We ran r²SCAN+U on CaCoSe2O8 (space group R-3, No. 148) and found that its Js is 0.24 T.
We ran DFT-r2SCAN on Y8Ge5Bi (space group I-4) and found that its Js is 0.026 T and its P(EF) is 46 %.
When CeB2O4F (space group Pbca) is calculated with r²SCAN+U, the Js is 0.12 T.
We ran DFT-r2SCAN on IrRhSr6Ba2 (space group Fm-3m, No. 225) and found that its Js is 0.062 T and its P(EF) is -50 %.